Computed values

hydroxylated α-cristobalite SiO2(101) (single silanols, 4.9 OH/nm²), C atom (in C9H24HfN3; bonded to 3 H and C; one of 3 alike) of the adsorbed product of the step O-H* + Hf(NEtMe)4 → O-Hf(NEtMe)3* + HNEtMe, coverage 0.61 per nm²
functional: HSE06 ΔSCF on r²SCAN+rVV10 geometries
remark: its lab check passed, but had no case like this; the product may have lower forms
core-level C 1s binding energy (from the vacuum level of the adsorbate-free surface, calibrated to one measured line): 289.92 eV